Simulation summary

| compound | functional | TS Ta···N distance (bond cleavage) [Å] | absolute value of the transition-state imaginary frequency, frozen slab [1/cm] | q<sub>Bader</sub>(ads) at the TS [e] | zero-point energy correction to the forward activation energy [eV] |
|---|---|---|---|---|---|
| fragmentation Ta(NH<sub>2</sub>)F(a) → TaF(a) + NH<sub>2</sub>(a) on (10-11)-oriented ε-TaN with nitrogen termination | rev-vdW-DF2 | 3.12 | 114 | 0.27 | -0.03 |